First-principles data

## rutile-phase TiO2 doped substitutionally with 1 Al in place of Ti and interstitially with 1 H per 8 formula units, lowest arrangement found, (101) film clamped to the lattice of RuO2, space group P1, the ideal rutile cell's axes
GGA-PBEsol results
remark: not checked against measurements; for one orientation of the dopants; the film keeps a shear from its dopants' order; undoped rutile TiO2 comes out much too soft; includes local shifts around the defects
polarization estimated from nominal ionic charges: 9.3 μC cm⁻²

## perovskite SrTiO3 with 4 Ba for Sr in 8 formula units, one quasi-random cell, (110) film at -2% biaxial strain, space group Ama2, pseudocubic axes a ≤ b
GGA-PBEsol results
remark: not checked against measurements; for one orientation of the dopants; the cell is polar, so this may be a frozen ferroelectric's response; omits the quantum motion that keeps real SrTiO3 non-polar; includes local shifts around the defects
polarization estimated from nominal ionic charges: 18.0 μC cm⁻²